DFT results

HfZrO4 (Pc), C on O's site next to W on Hf's site, polar orthorhombic phase, Hf and Zr in alternate (001) planes, charge -1, spin 1/2, on the O site with 1 Hf and 2 Zr at a mean 2.11 Å, about C1 symmetry, nucleus: W with 1 C at 1.79 Å and 5 O at 2.02 to 2.35 Å, part of the defect and with the most spin / hybrid DFT (HSE06) (remark: transition-metal guests' couplings missed their lab check; the orbital term is left out, and may be large; the isotropic part lacks core polarization; in a test radical the isotropic part was over 25% off the all-electron value) / ¹⁸³W anisotropic HFCC (A∥ − A_iso)/2: -29.0 MHz